ε-Fe2N-type W<sub>2</sub>C, Ti<sub>W</sub>, 1 in 18 | SG4 | density of states within about 0.4 eV of the Fermi level: 0.522 states/eV per atom
AgNa<sub>2</sub>Cl<sub>3</sub>(001) surface (Immm), 11.7 Å film | HSEsol | electron affinity: 2.19 eV
SOD-ZnO, V<sub>O</sub>[0], 24-atom cell | r2SCAN meta-GGA | onset of strong absorption (10 per μm): 2.229 eV | reflectance at 589 nm: 20.33 % | refractive index at 589 nm: 2.638 | extinction coefficient at 589 nm: 0.100 | refractive index at 193 nm: 1.623 | extinction coefficient at 193 nm: 0.475
ZrSc<sub>3</sub>O (Pm-3m), Sc<sub>i</sub>[0], 35-atom cell, from the pure elements | MACE-MPA-0 (machine-learned potential) | formation energy: 3.42 eV